1. Mg3VO4 (space group P2/c), -3.6% biaxial strain in the (100) plane: r2SCAN+rVV10 largest spin moment on one atom 2.192 μB, energy relative to the unstrained cell 30.85 meV/atom, mean in-plane stress, positive in tension -15.47 GPa
2. ScAuO2 (space group #194), -1% biaxial strain in the (0001) plane: DFT-PBEsol volume 13.4 Å³ per atom
3. TaSi (space group #198): rev-vdW-DF2 volume 16.0 Å³ per atom
4. BaMg2Cu (space group #160), on the lattice of BaMg2Au: DFT (r2SCAN) density of states within about 0.2 eV of the Fermi level 0.657 states/eV per atom, mean Fermi velocity 4.963 10⁵ m/s, Drude plasma energy (mean over directions) 4.402 eV, Drude plasma energy (in the basal plane) 4.922 eV, Drude plasma energy (along c) 3.110 eV, resistivity times mean free path, ρλ (mean over directions) 15.88 10⁻¹⁶ Ω m²
5. hawleyite (cadmium sulphide), -1% biaxial strain in the (110) plane: DFT (r2SCAN) computed band gap 1.52 eV [experiment: unstrained CdS (zincblende, F-43m): band gap = 2.4 eV (300 K, direct)]
6. LaPdBi2 (space group #129): PET-OMat-S (machine-learned potential) formation energy -0.71 eV per atom
7. Ta10NiPt (space group #12): DFT-PBEsol (remark: doubtful: the cell and its end members may not have kept one structure) energy of mixing from Ta5Pt and Ta5Ni in the Cmmm structure -0.193 meV/atom
8. BaSr3O4 (space group Pm-3m): rigid-ion Morse (force field) energy of mixing from BaO and SrO in the Fm-3m structure 31.22 meV/atom